Calculated properties

[rev-vdW-DF2] adsorbed OSiO on Rh(211): d_min(O–Rh), adsorbate O to surface Rh = 2.13 angstrom, d_min(Si–Rh), adsorbate Si to surface Rh = 2.38 angstrom, maximum O-Si bond length within the adsorbate = 1.66 angstrom